ErTiC4 in Pmmm, No. 47 | PET-OMat-S (machine-learned potential) | minimum optical phonon frequency ω_min at the Γ point (imaginary modes negative) 83.66 cm⁻¹
InBSb2 in P-4m2, +2% biaxial strain in the (001) plane | DFT (PBE) | minimum optical phonon frequency ω_min at the Γ point (imaginary modes negative) 47.86 cm⁻¹